DFT results

We ran GGA-PBEsol on Zr randomly substituted for Rh in cubic Rh in #225 (12.0 for every 100 atomic sites of the perfect crystal) and found that its typical distance from Zr to the nearest Zr is 3.01 Å, its typical distance from Zr to the nearest Rh is 2.64 Å and its typical distance from Rh to the nearest Rh is 2.65 Å.